rhombohedral CsPuTe₂ in #166 by r²SCAN+rVV10 → hole effective density of states (Nv) at 300 K 4.9e+18 per cm³, ΔE to next VB (same spin) 0.67 eV, separation of the valence-band edges of the two spin channels 1.08 eV
trigonal NiFe₂Br₆Cl₂ in #147 by r²SCAN+U+rVV10 → hole effective density of states (Nv) at 300 K 1.3e+20 per cm³, ΔE to next VB (same spin) 0.00 eV, separation of the valence-band edges of the two spin channels 0.17 eV
orthorhombic C₁₈H₁₂ClCu₂N₄O₂ in #40 by r²SCAN+rVV10 → hole effective density of states (Nv) at 300 K 2.8e+20 per cm³, ΔE to next VB (same spin) 0.00 eV, separation of the valence-band edges of the two spin channels 0.08 eV
trigonal KBiVCl₆ in #163 by r²SCAN+U+rVV10 → hole effective density of states (Nv) at 300 K 3.7e+20 per cm³, ΔE to next VB (same spin) 0.00 eV, separation of the valence-band edges of the two spin channels 1.96 eV
monoclinic CaCuGe₂O₆ in #15 by r²SCAN → hole effective density of states (Nv) at 300 K 2.1e+20 per cm³, ΔE to next VB (same spin) 0.03 eV, separation of the valence-band edges of the two spin channels 0.48 eV
triclinic PuP₄O₁₂ in #2 by r²SCAN → hole effective density of states (Nv) at 300 K 3.4e+20 per cm³, ΔE to next VB (same spin) 0.01 eV, separation of the valence-band edges of the two spin channels 0.31 eV
rhombohedral Sr₆InCr(BO₃)₆ in #148 by r²SCAN+U → hole effective density of states (Nv) at 300 K 1.1e+21 per cm³, ΔE to next VB (same spin) 0.00 eV, separation of the valence-band edges of the two spin channels 0.51 eV
BaFeH2P3O11 in P1 by r²SCAN+U → hole effective density of states (Nv) at 300 K 3.8e+20 per cm³, ΔE to next VB (same spin) 0.11 eV, separation of the valence-band edges of the two spin channels 0.11 eV
GdFePoO6 in P-31c by r²SCAN+U → hole effective density of states (Nv) at 300 K 1.4e+20 per cm³, ΔE to next VB (same spin) 0.00 eV, separation of the valence-band edges of the two spin channels 0.65 eV
BaMo2O3(PO4)(P2O7) in Cc by r²SCAN+U → hole effective density of states (Nv) at 300 K 5.1e+19 per cm³, ΔE to next VB (same spin) 0.04 eV, separation of the valence-band edges of the two spin channels 1.27 eV
ScVO3 in R-3 by r²SCAN+U → hole effective density of states (Nv) at 300 K 1.4e+21 per cm³, ΔE to next VB (same spin) 0.00 eV, separation of the valence-band edges of the two spin channels 2.41 eV
tetragonal CaZn₂MnF₈ in #82 by r²SCAN+U → hole effective density of states (Nv) at 300 K 1.9e+21 per cm³, ΔE to next VB (same spin) 0.03 eV, separation of the valence-band edges of the two spin channels 1.44 eV
trigonal Ti₃SeBr₇ in #143 by r²SCAN+U+rVV10 → hole effective density of states (Nv) at 300 K 4.2e+20 per cm³, ΔE to next VB (same spin) 0.00 eV, separation of the valence-band edges of the two spin channels 0.96 eV
rhombohedral Rb₂Mn₃Br₈ in #166 by r²SCAN+U+rVV10 → hole effective density of states (Nv) at 300 K 9e+19 per cm³, ΔE to next VB (same spin) 0.03 eV, separation of the valence-band edges of the two spin channels 0.62 eV
trigonal SrYPuO₆ in #163 by r²SCAN → hole effective density of states (Nv) at 300 K 1.6e+20 per cm³, ΔE to next VB (same spin) 0.07 eV, separation of the valence-band edges of the two spin channels 0.12 eV
rhombohedral ordered Cs₀.₅K₀.₅VCl₄ in #148 by r²SCAN+U+rVV10 → hole effective density of states (Nv) at 300 K 7.7e+20 per cm³, ΔE to next VB (same spin) 0.00 eV, separation of the valence-band edges of the two spin channels 1.74 eV
orthorhombic Na₂Ba₄Tc₂O₁₁ in #38 by r²SCAN → hole effective density of states (Nv) at 300 K 1.7e+20 per cm³, ΔE to next VB (same spin) 0.05 eV, separation of the valence-band edges of the two spin channels 1.68 eV
rhombohedral K₂GaNpCl₆ in #146 by r²SCAN+rVV10 → hole effective density of states (Nv) at 300 K 3.5e+20 per cm³, ΔE to next VB (same spin) 0.10 eV, separation of the valence-band edges of the two spin channels 1.49 eV
hexagonal Eu(OH)Cl in #186 by r²SCAN → hole effective density of states (Nv) at 300 K 2.8e+21 per cm³, ΔE to next VB (same spin) 0.00 eV
rhombohedral Cs₂NaPu₃O₁₂ in #166 by r²SCAN → hole effective density of states (Nv) at 300 K 2.7e+20 per cm³, ΔE to next VB (same spin) 0.19 eV, separation of the valence-band edges of the two spin channels 0.09 eV
RbZnCrCl6 in P312 by r²SCAN+U+rVV10 → hole effective density of states (Nv) at 300 K 5.5e+20 per cm³, ΔE to next VB (same spin) 0.00 eV, separation of the valence-band edges of the two spin channels 0.20 eV
tetragonal CaCdUF₈ in #119 by r²SCAN+U → hole effective density of states (Nv) at 300 K 2.4e+21 per cm³, ΔE to next VB (same spin) 0.00 eV
monoclinic Mg₂NiNb₂O₈ in #15 by r²SCAN+U → hole effective density of states (Nv) at 300 K 1.2e+20 per cm³, ΔE to next VB (same spin) 0.10 eV, separation of the valence-band edges of the two spin channels 0.38 eV
Ni2CoV2O8 in Cmce by r²SCAN+U → hole effective density of states (Nv) at 300 K 1.9e+20 per cm³, ΔE to next VB (same spin) 0.04 eV, separation of the valence-band edges of the two spin channels 0.04 eV